Simulation summary

At the WC level, MoGa<sub>3</sub> (space group Pm-3m) shows a magnetization M of 0.26 Bohr magnetons per atom. According to SevenNet-l3i5 (machine-learned potential), Cd2PbS2Te (space group I-4m2) has a lowest Γ-point phonon frequency excluding acoustic modes (imaginary reported as negative) of 25.35 cm⁻¹. According to DFT (r2SCAN), Cs<sub>2</sub>CdMgI<sub>2</sub>Br<sub>4</sub> (space group I4/mmm) has an average high-frequency dielectric constant of 3.610 and a zero-frequency electronic refractive index (directional average) of 1.900. According to PET-MAD-S 1.6 (machine-learned potential), MgTaN<sub>2</sub> (space group I4<sub>1</sub>/amd) has a ΔH<sub>f</sub> of -1.33 eV per atom. At the MGGAC level, PS<sub>2</sub> (space group C2/m) shows a calculated E<sub>g</sub> of 1.36 eV. According to r2SCANh, SnSe<sub>2</sub>O<sub>6</sub> (space group P2<sub>1</sub>/c) (+2.4% biaxial (100) strain at constant perpendicular cell length) has a calculated E<sub>g</sub> of 4.53 eV. At the DFT-PBEsol level, MnBi<sub>2</sub> (space group Pnnm) (remark: not the ground state) shows a speed of sound (longitudinal, polycrystalline) of 2.584 km/s, a transverse acoustic velocity v<sub>T</sub> in polycrystalline form of 1.587 km/s and a Debye temperature derived from elastic moduli of 178.8 K. According to DFT-PBEsol, VNb<sub>4</sub> (space group R-3m) has a volume per atom of 16.7 Å³/atom. At the PET-OMat-S (machine-learned potential) level, Ni<sub>6</sub>Cu<sub>2</sub>C (space group Fm-3m) shows a ΔH<sub>f</sub> of 0.00 eV per atom. According to HISS, SrEuIr<sub>4</sub>Ge<sub>4</sub> (space group Cmmm) has a calculated E<sub>g</sub> of 0.00 eV. At the DFT (r2SCAN) level, SrPd<sub>2</sub>In (space group P6<sub>3</sub>/mmc) shows an electronic DOS in a window of about ±0.2 eV centered on the Fermi energy of 0.459 states/eV per atom. According to DFT (LDA), Zr<sub>2</sub>Ti<sub>3</sub>VC<sub>6</sub> (space group P4/mmm) has an electronic DOS in a window of about ±0.4 eV centered on the Fermi energy of 0.299 states/eV per atom.